DFT results

We ran HSE06 on r2SCAN geometries on substitutional Al on the In site at the P-core 90° Shockley partial in InP (F-43m) (Burgers vector 1/6⟨112⟩, line along ⟨110⟩, glide plane (111), core structure: glide set, with the double-period reconstruction, one defect per 16.7 Å of line) (remark: not checked against measurements) and found that its thermodynamically stable defect charge state at the core, midgap Fermi level is 0.00 e and its thermodynamically stable defect charge state in bulk, midgap Fermi level is 0.00 e.
We ran DD-PBE0 on r2SCAN geometries on an extra Cs atom in porous organosilicate glass (SiCOH) with two methyl groups to three Si (Fermi level at mid-gap) (remark: not checked against measurements; the glass is a bond-switching model) and found that its stable charge state q is 1 e.
When substitutional Cu on the Si site at the C-core 90° Shockley partial in SiC (F-43m) (Burgers vector 1/6⟨112⟩, line along ⟨110⟩, glide plane (111), core structure: glide set, with the double-period reconstruction, one defect per 12.3 Å of line) is calculated with HSE06 on r2SCAN geometries (remark: not checked against measurements), the thermodynamically stable defect charge state at the core, midgap Fermi level is 0.00 e, the thermodynamically stable defect charge state in bulk, midgap Fermi level is 0.00 e, the charge transition level ε(+1/0) at the dislocation core, relative to the bulk VBM is 0.61 eV, the charge transition level ε(0/-1) at the dislocation core, relative to the bulk VBM is 1.33 eV, the bulk defect level (+1/0) above Ev is 0.16 eV and the bulk defect level (0/-1) above Ev is 1.39 eV.
When the Si vacancy at the Frank partial of vacancy type in Si (Fd-3m) (Burgers vector 1/3⟨111⟩, line along ⟨110⟩, fault plane (111), core structure: 5/7 ring, with every atom fourfold, one defect per 15.4 Å of line) is calculated with HSE06 on r2SCAN geometries (remark: not checked against measurements), the thermodynamically stable defect charge state at the core, midgap Fermi level is 0.00 e, the thermodynamically stable defect charge state in bulk, midgap Fermi level is 0.00 e, the charge transition level ε(+1/0) at the dislocation core, relative to the bulk VBM is 0.47 eV, the charge transition level ε(0/-1) at the dislocation core, relative to the bulk VBM is 0.74 eV, the bulk defect level (+2/+1) above Ev is 0.08 eV and the bulk defect level (+1/0) above Ev is 0.12 eV.
When Na on Zn's site at the Zn core of the 30° Shockley partial in ZnTe (F-43m) (Burgers vector 1/6⟨112⟩, line along ⟨110⟩, glide plane (111), core structure: glide set, unreconstructed, one defect per 17.3 Å of line) is calculated with HSE06 on r2SCAN geometries (remark: not checked against measurements), the thermodynamically stable defect charge state at the core, midgap Fermi level is -1 e and the thermodynamically stable defect charge state in bulk, midgap Fermi level is -1 e.
When interstitial N at the threading mixed (a+c) dislocation in AlN (P63mc) (b = (1/3)⟨11-23⟩, u = [0001], gliding on (1-100), lowest-energy core of those found, linear defect density 1/(10.0 Å)) is calculated with HSE06 on r2SCAN geometries (remark: not checked against measurements), the thermodynamically stable defect charge state at the core, midgap Fermi level is -1 e, the thermodynamically stable defect charge state in bulk, midgap Fermi level is -1 e, the charge transition level ε(+2/0) at the dislocation core, relative to the bulk VBM is 1.78 eV, the charge transition level ε(0/-1) at the dislocation core, relative to the bulk VBM is 2.05 eV, the charge transition level ε(-1/-2) at the dislocation core, relative to the bulk VBM is 3.89 eV and the charge transition level ε(-2/-3) at the dislocation core, relative to the bulk VBM is 3.90 eV.
We ran HSE06 on r2SCAN geometries on Ga-site Sn in the core of the 90° Ga-core Shockley partial in GaAs (F-43m) (Burgers vector 1/6⟨112⟩, line along ⟨110⟩, glide plane (111), core structure: glide set, with the double-period reconstruction, one defect per 16.0 Å of line) (remark: not checked against measurements) and found that its thermodynamically stable defect charge state at the core, midgap Fermi level is 1 e and its thermodynamically stable defect charge state in bulk, midgap Fermi level is 1 e.
When indium interstitial in amorphous TiO2 (εF = Eg/2, referenced to the VBM) is calculated with r2SCAN (remark: not checked against measurements; a learned potential made the glass), the stable charge state q is 3 e.
We ran HSE06 on r2SCAN geometries on Al-site Zn in the core of the 30° Al-core Shockley partial in AlAs (F-43m) (Burgers vector 1/6⟨112⟩, line along ⟨110⟩, glide plane (111), core structure: glide set, with its core atoms paired along the line, one defect per 16.1 Å of line) (remark: not checked against measurements) and found that its thermodynamically stable defect charge state at the core, midgap Fermi level is 1 e, its thermodynamically stable defect charge state in bulk, midgap Fermi level is -1 e and its bulk defect level (0/-1) above Ev is 0.12 eV.
We ran DD-PBE0 on r2SCAN geometries on an extra Ag atom in hydrogenated amorphous silicon carbonitride (SiCN:H) with 21% H (Fermi level at mid-gap) (remark: not checked against measurements; the glass is a bond-switching model; no lower charge was tried; the guest binds to a flaw of the glass in some cells) and found that its stable charge state q is 1 e.
When an extra Ge atom in amorphous silicon oxycarbide with 9% C and no H (Fermi level at mid-gap) is calculated with PBEsol on r2SCAN geometries (remark: not checked against measurements; the glass is a bond-switching model; no lower charge was tried), the stable charge state q is 0.00 e.